Computed values

NbN on GaN with an interlayer of nine aluminum nitride planes followed by one indium nitride plane (strain −0.4%, indium in plane no. 5 of the channel); PBEsol (remark: planes in order from the GaN); sheet concentration N_s: 16.9 10¹²/cm²; mean energy barrier height: 1.95 eV; min. buckling of a nitride atomic layer: 0.57 Å; depth of the channel electron gas: 9.77 Å; subband spacing: 0.889 eV
TiN on nitride planes Al·Al·Al·Al·Al·Al·Al·Ga·Ga·Ga·Ga on GaN at −1% strain, In in channel plane 3; PBEsol (remark: planes in order from the GaN); sheet concentration N_s: 12.5 10¹²/cm²; mean energy barrier height: 1.74 eV; min. buckling of a nitride atomic layer: 0.58 Å; depth of the channel electron gas: 5.73 Å; subband spacing: 1.03 eV